Crystal  Space group  Case  Functional  Result
BaLaPd2P2 (11-20) surface  No. 164  film thickness 4.2 Å  r2SCAN  E_surf 1.09 J/m^2
CsRbPdSe2  No. 44  -  LDA  computed minimum direct band gap 1.273 eV